Calculated properties

Q: What does r²SCAN give for an O atom (neighbours Ga at 1.81 Å (which has 4 O), Ga at 1.88 Å (4 O), In at 2.18 Å (4 O); 3.3 Å from the defect) at an O vacancy with one H 2.4 Å away (charge 0; as H on metal; the missing O was bonded to 2 In and 1 Zn; the metals nearest to the vacant site are In at 1.9 Å, In at 2.3 Å, Zn at 2.4 Å, In at 3.2 Å and Zn at 3.3 Å) in low-density amorphous InGaZnO$_4$ (5.53 g/cm³) (remark: not checked against measurements; a learned potential made the glass; this form is never the stable one in HSE06)?
A: The A$_{iso}$(¹⁷O) is -58.4 MHz, the smallest-magnitude principal value of the ¹⁷O hyperfine tensor is -51.7 MHz, the principal value of A(¹⁷O) with the second-largest magnitude is -51.8 MHz and the oxygen-17 principal hyperfine parameter A of largest magnitude is -71.7 MHz.